First-principles data

the gas-phase dissociation InCl2(OSiMe3) → InCl2 + OSiMe3 was studied in ωB97M-V//ωB97X-D3(BJ) (remark: not checked against measurements), where its BDE(0 K) equals 3.70 eV.

the gas-phase dissociation TiI3 → TiI2 + I was studied in ωB97M-V//ωB97X-D3(BJ) (remark: not checked against measurements), where its BDE(0 K) equals 2.61 eV.

Within PBE0-D3(BJ)//ωB97X-D3(BJ), the gas-phase dissociation SiH(NCO) → Si(NCO) + H (remark: not checked against measurements) is found to have a BDE(0 K) of 2.93 eV.

Within PBE0-D3(BJ)//ωB97X-D3(BJ), the gas-phase dissociation Co(MeCp) → Co + MeCp (remark: not checked against measurements) is found to have a BDE(0 K) of 2.67 eV.